Simulation summary

compound, symmetry, system, method, remark, result
RbSrCO₃F, P6̄m2, -1% (101̄0) biaxial strain, PET-OMAD-S (machine-learned potential), -, E(ε) − E(0) 1.088 meV per atom; avg. in-plane stress (+ = tension) -1.067 GPa
Pt₈NiPd, P4/m, +1.6% (001) biaxial strain, DFT-HSE06, doubtful, E(ε) − E(0) 6.236 meV per atom; avg. in-plane stress (+ = tension) 3.965 GPa
zinc aluminum selenide (ZnAl₂Se₄), P4̄2m, uniaxial strain ε = +0.75% along [110], DFT (LDA), -, E(ε) − E(0) 0.355 meV per atom; uniaxial tensile stress (negative in compression) 0.683 GPa
Cs₂BaCaZnSe₄, Cm, +3% (010) biaxial strain, DFT-PBEsol, -, E(ε) − E(0) 5.313 meV per atom; avg. in-plane stress (+ = tension) 0.764 GPa
HgZnCdSe₃, Cc, uniaxial strain ε = +2% along [010], PET-OMat-S (machine-learned potential), -, E(ε) − E(0) 1.818 meV per atom; uniaxial tensile stress (negative in compression) 1.025 GPa
CdHg₄SeTe₄, R3m, +3% (112̄0) biaxial strain, DFT-r2SCAN, -, E(ε) − E(0) 12.32 meV per atom; avg. in-plane stress (+ = tension) 1.927 GPa
Cu₂ZnGeTe₄, I4̄, uniaxial strain ε = +1% along [100], DFT-PBEsol, -, E(ε) − E(0) 0.359 meV per atom; uniaxial tensile stress (negative in compression) 0.448 GPa
Ti₂GaGe₃, Amm2, +2.4% (001) biaxial strain, HSEsol, -, E(ε) − E(0) 16.85 meV per atom; avg. in-plane stress (+ = tension) 7.048 GPa
Sc₂AlN₃, Immm, "+3.6% [010] uniaxial strain, lateral dimensions fixed", DFT-r2SCAN, -, E(ε) − E(0) 13.19 meV per atom; uniaxial tensile stress (negative in compression) 10.81 GPa
B3 zinc monoxide, -, uniaxial strain ε = -2.4% along [110], r2SCAN+rVV10, -, E(ε) − E(0) 2.331 meV per atom; uniaxial tensile stress (negative in compression) -2.633 GPa
MgCdO₂, R3m, +1.2% (0001) biaxial strain, DFT-PBEsol, -, E(ε) − E(0) 1.880 meV per atom; avg. in-plane stress (+ = tension) 1.921 GPa
β-InSe, P63/mmc, -1% uniaxial strain along [1-100], DFT (LDA), -, E(ε) − E(0) 0.644 meV per atom; uniaxial tensile stress (negative in compression) -0.615 GPa
Mg₂In₂O₅, R3m, uniaxial strain ε = -1.5% along [0001], DFT-PBEsol, -, E(ε) − E(0) 1.475 meV per atom; uniaxial tensile stress (negative in compression) -2.418 GPa
Li₂CaMgBr₄Cl₂, P1, uniaxial strain ε = +1% along [010], PET-MAD-S 1.6+D3(BJ) (machine-learned potential), -, E(ε) − E(0) 0.301 meV per atom; uniaxial tensile stress (negative in compression) 0.387 GPa
HfAuGa, F-43m, +2% biaxial strain in the (001) plane, DFT-PBEsol, -, E(ε) − E(0) 7.678 meV per atom; avg. in-plane stress (+ = tension) 3.216 GPa
AlBP₂, P3m1, uniaxial strain ε = -1% along [112̄0], DFT-r2SCAN, -, E(ε) − E(0) 1.011 meV per atom; uniaxial tensile stress (negative in compression) -1.988 GPa
HgZn7S6Te2, P3m1, +3% biaxial strain in the (0001) plane, DFT-r2SCAN, -, E(ε) − E(0) 15.19 meV per atom; avg. in-plane stress (+ = tension) 3.447 GPa
Y₅InN₆, P2/m, +0.8% (010) biaxial strain, PET-OMat-S (machine-learned potential), -, E(ε) − E(0) 1.719 meV per atom; avg. in-plane stress (+ = tension) 2.440 GPa
Hf2Ge, I4/mcm, "+4.5% uniaxial strain along [100], other dimensions held", PET-OMat-S (machine-learned potential), -, E(ε) − E(0) 26.55 meV per atom; uniaxial tensile stress (negative in compression) 9.493 GPa
PtCoO₂, R3̄m, -1.2% (0001) biaxial strain, DFT-r2SCAN, -, E(ε) − E(0) 4.676 meV per atom; avg. in-plane stress (+ = tension) -6.249 GPa
Nb4AsP3, C2, -1.5% biaxial strain in the (001) plane, PET-OMat-S (machine-learned potential), -, E(ε) − E(0) 9.667 meV per atom; avg. in-plane stress (+ = tension) -6.414 GPa
Y₂PdAg, P4/mmm, -2% (110) biaxial strain, r2SCAN+SOC, -, E(ε) − E(0) 6.921 meV per atom; avg. in-plane stress (+ = tension) -2.578 GPa
In2Al4P3As3, P3m1, +2% biaxial strain in the (0001) plane, GFN1-xTB (tight binding), -, E(ε) − E(0) 6.362 meV per atom; avg. in-plane stress (+ = tension) 2.157 GPa
ScAl₄N₅, I4̄m2, uniaxial strain ε = -1.5% along [100], PET-MAD-S 1.6+D3(BJ) (machine-learned potential), -, E(ε) − E(0) 2.395 meV per atom; uniaxial tensile stress (negative in compression) -4.675 GPa
SnGeSi4, I-4m2, +1.2% shear strain between [110] and [001], WC, -, E(ε) − E(0) 0.618 meV per atom; shear stress component 0.715 GPa
zinc-blende ZnS, F4̄3m, "under biaxial strain of +2% in the (110) plane, other dimensions fixed", PET-MAD-S 1.6 (machine-learned potential), -, E(ε) − E(0) 8.371 meV per atom; avg. in-plane stress (+ = tension) 3.279 GPa
Cu2ZnGeS3Te, Cm, +4.5% shear strain between [001] and [010], DFT-r2SCAN, -, E(ε) − E(0) 4.959 meV per atom; shear stress component 1.722 GPa
GaIn₃As₄, P3̄m1, +4.5% shear deformation between [11̄00] and [0001], DFT-r2SCAN, -, E(ε) − E(0) 2.280 meV per atom; shear stress component 0.693 GPa
SiGe, P6̄m2, -0.5% (0001) biaxial strain, DFT (LDA), -, E(ε) − E(0) 0.725 meV per atom; avg. in-plane stress (+ = tension) -1.081 GPa
CsSnH, Ama2, +0.75% shear deformation between [010] and [100], PET-MAD-S 1.6 (machine-learned potential), -, E(ε) − E(0) 0.057 meV per atom; shear stress component 0.030 GPa
AlBN₂, Cm, -1.5% (001) biaxial strain, DFT (LDA), -, E(ε) − E(0) 7.100 meV per atom; avg. in-plane stress (+ = tension) -8.663 GPa
zinc-blende indium monoantimonide, F4̄3m, "under biaxial strain of +4.5% in the (111) plane, other dimensions fixed", DFT (LDA), -, E(ε) − E(0) 42.40 meV per atom; avg. in-plane stress (+ = tension) 4.016 GPa